[B3LYP-D4/C-PCM with no outer waters] aqueous species CrF4(OH)(H2O)²⁻, quartet state, octahedral geometry: shortest bond length from Cr to F = 1.928 Å, longest bond length from Cr to F = 1.936 Å, bond length from Cr to hydroxide = 1.934 Å, bond length from Cr to water = 2.169 Å